{"formula": "otherwise H-covered Si(001)-2×1", "case": "band of the Ge-H stretch of GeH2 bonded to two Si (the lower in wavenumber of 2 such; one mode per cell) at the reacting site before the step Cl* + H* → HCl(g) (with one atom from each of two neighbouring top atoms that aren't dimerised (SiH-Cl and GeH-H); each site atom also has an outer H), 2.4 nm² cell", "xc": "r2SCAN+rVV10", "average length of the stretching bonds [angstrom]": 1.539, "longitudinal interatomic force constant (Cartesian IFC) of the bond [eV/Å²]": 14.8}
{"formula": "amorphous SiO2 with 4.1 OH per nm²", "case": "band of the C-H stretch of CH3 bonded to C (one mode per cell) at the reacting site before the step O-H* + O-Hf(NEtMe)3* → (O)2Hf(NEtMe)2* + HNEtMe (earlier: Hf(NEtMe)4 binds at O-H and loses NEtMe as HNEtMe), 1.5 nm² cell", "xc": "PBEsol", "remark": "one small patch, and a learned potential made the glass", "average length of the stretching bonds [angstrom]": 1.104}